First-principles data

HSE06 (partly with r2SCAN force constants) + T-matrix and Boltzmann transport gives H on N's site in BN [F-43m] (neutral, H relaxed off the site) (remark: the same calculation in r2SCAN missed its lab check; from a small supercell, whose images affect the defect strongly; rough, as a distortion around the defect is nearly unstable) a critical defect density n_c for a 10% loss of lattice thermal conductivity (LTC) at room temperature of 2.3e+18 per cm³ and a critical defect density n_c for a 50% loss of lattice thermal conductivity (LTC) at room temperature of 3.9e+19 per cm³.
r2SCAN + T-matrix and Boltzmann transport predicts that lead replacing indium (Pb_{In}) in ZnInGaO4 (IGZO) [R3m] (ordered model, charge +1, no free-carrier scattering, averaged over directions) (remark: this method missed its lab check on dopants that give free carriers; the defect's scattering is probably a little low; the real, disordered material conducts heat much less well) has a critical defect density n_c for a 10% loss of lattice thermal conductivity (LTC) at room temperature of 7.8e+19 per cm³.
HSE06 (partly with r2SCAN force constants) + T-matrix and Boltzmann transport predicts that an interstitial manganese atom (Mn_{i}) in alpha-aluminium oxide (charge +3, 2 unpaired electrons, no free-carrier scattering, averaged over directions) (remark: the same calculation in r2SCAN missed its lab check on dopants that give free carriers; the defect's scattering is probably a little low; leaves out scattering by the defect's spin or reorientation) has a critical defect density n_c for a 10% loss of lattice thermal conductivity (LTC) at room temperature of 2.5e+19 per cm³ and a critical defect density n_c for a 50% loss of lattice thermal conductivity (LTC) at room temperature of 3.9e+20 per cm³.
PBEsol (partly with r2SCAN force constants) + T-matrix and Boltzmann transport predicts that phosphorus replacing zinc (P_{Zn}) in zinc-blende ZnSe [F-43m] (charge +1, no free-carrier scattering) (remark: the same calculation in r2SCAN missed its lab check on dopants that give free carriers; the defect's scattering is probably a little low; from a small supercell, whose images affect the defect strongly) has a critical defect density n_c for a 10% loss of lattice thermal conductivity (LTC) at room temperature of 3.1e+18 per cm³ and a critical defect density n_c for a 50% loss of lattice thermal conductivity (LTC) at room temperature of 8.7e+19 per cm³.
PBEsol (partly with r2SCAN force constants) + T-matrix and Boltzmann transport predicts that cerium replacing zinc (Ce_{Zn}) in wurtzite zinc(II) oxide (charge +2, no free-carrier scattering, averaged over directions) (remark: the same calculation in r2SCAN missed its lab check on dopants that give free carriers; the defect's scattering is probably a little low) has a critical defect density n_c for a 10% loss of lattice thermal conductivity (LTC) at room temperature of 4.5e+18 per cm³ and a critical defect density n_c for a 50% loss of lattice thermal conductivity (LTC) at room temperature of 8.4e+19 per cm³.
r2SCAN + T-matrix and Boltzmann transport gives chromium replacing indium (Cr_{In}) in zinc-blende indium(III) phosphide (neutral, 3 unpaired electrons) (remark: this method missed its lab check; leaves out scattering by the defect's spin or reorientation; rough, as its electronic state depends on the k-points) a critical defect density n_c for a 10% loss of lattice thermal conductivity (LTC) at room temperature of 8.6e+17 per cm³ and a critical defect density n_c for a 50% loss of lattice thermal conductivity (LTC) at room temperature of 1.3e+19 per cm³.
PBEsol (partly with r2SCAN force constants) + T-matrix and Boltzmann transport predicts that an interstitial copper atom (Cu_{i}) in cubic aluminium antimonide (charge +1, no free-carrier scattering) (remark: the same calculation in r2SCAN missed its lab check on dopants that give free carriers; the defect's scattering is probably a little low; rough, as an atom is too loosely held to be harmonic) has a critical defect density n_c for a 10% loss of lattice thermal conductivity (LTC) at room temperature of 1.1e+19 per cm³ and a critical defect density n_c for a 50% loss of lattice thermal conductivity (LTC) at room temperature of 1.7e+20 per cm³.
HSE06 (partly with r2SCAN force constants) + T-matrix and Boltzmann transport gives I on Ge's site in diamond-cubic Ge [Fd-3m] (charge +1, no free-carrier scattering) (remark: the same calculation in r2SCAN missed its lab check on dopants that give free carriers; rough, as its electronic state depends on the k-points; the force constants are rough) a critical defect density n_c for a 10% loss of lattice thermal conductivity (LTC) at room temperature of 3.5e+18 per cm³ and a critical defect density n_c for a 50% loss of lattice thermal conductivity (LTC) at room temperature of 6.6e+19 per cm³.